Computed values

[DFT-r2SCAN] GaN [P63mc], Ni on Ga's site at the perfect basal screw dislocation, Burgers vector 1/3⟨11-20⟩, line along ⟨11-20⟩, core structure: shuffle set, in the middle of a six-membered ring, one defect per 12.7 Å of line: nearest-neighbour distance of Ni in the bulk, charge state 0 = 1.94 Å, net charge on the nickel atom from Löwdin population analysis, for the bulk defect with total charge 0 = 1.37 e, local magnetic moment of Ni in the bulk host, charge state 0 (Hirshfeld partitioning) = 1.85 μB, bulk defect relaxation volume (q = 0) = -0.6 Å3